Q: What does transition-state theory on HSE06-D3(BJ)//r²SCAN+rVV10 (no better than guessing on published processes) give for the initial uptake of MoO2Cl2 after the inhibitor acetylacetone (enol) (100 Pa; a full layer wherever it stays) on model W native-oxide surface (amorphous WO₃, 4.1 OH sites/nm²) with respect to amorphous HfO₂ (6.7 OH sites/nm²) (precursor partial pressure 10 Pa) (remark: r2SCAN+rVV10 missed its lab check on sticking probabilities; first steps on ideal surfaces, not a film's selectivity; one patch of a glass that a learned potential made; the limits are for a further step that takes 1 s or no time; this approach missed its lab check on selectivity; uptake on HfO2 is rough; uptake on oxidised W is rough)?
A: The lower limit of the base-10 logarithm of the rate of uptake on oxidised W relative to that on HfO₂ at 250 °C is 4.8 and the upper bound of the log10 uptake-rate ratio of oxidised W to HfO₂ at 250 °C is 6.6.